Calculated properties

Ag5Te2Se2 (C2/m) by r2SCAN+rVV10 -> formation energy 0.00 eV per atom
Na2Cu2PaSe4 (C2/m) by r²SCAN -> electron mass (at 3° from c) 1.0 m_e, electron mass (at 3° from the normal to the bc plane) 10 m_e, electron mass (along b) 15 m_e
ThFe2Ge2 (I4/mmm) by r²SCAN -> states at the Fermi level per eV per atom of its element (Th 6d) 0.31, states at the Fermi level per eV per atom of its element (Th 5f) 0.18, states at the Fermi level per eV per atom of its element (Fe 3d) 0.51, states at the Fermi level per eV per atom of its element (Ge 4s) 0.014, states at the Fermi level per eV per atom of its element (Ge 4p) 0.068
Yb3SiO (Pnma) by r²SCAN -> nearest neighbours (Yb–O) 2.35 Å, nearest neighbours (Yb–Si) 2.94 Å
La7Mg3Rh2 (Cm) by r²SCAN -> plasma frequency 1.09 eV, rms Fermi velocity 1.26 ×10⁵ m/s, resistivity times mean free path 57.0 ×10⁻¹⁶ Ω m², lowest plasma frequency 1.07 eV, highest plasma frequency 1.11 eV, resistivity times mean free path along best axis 55.0 ×10⁻¹⁶ Ω m²
Zn4MnS5 (P3m1) by r²SCAN -> mean Bader charge (Zn) 0.97 e, mean Bader charge (Mn) 1.22 e, mean Bader charge (S) -1.02 e
MgPd14In (P4/mmm) by r²SCAN -> shear modulus 48.5 GPa, Young's modulus 133 GPa, Poisson ratio 0.37, density 11.1 g/cm³, hydrostatic bulk modulus 169 GPa, universal anisotropy index 1.3
CrSnO4 (I-4m2) by r2SCAN+U -> sizes of spin moments (with spin-orbit coupling, Cr) 1.90 μB, net spin moment (with spin-orbit coupling) 2.00 μB per formula unit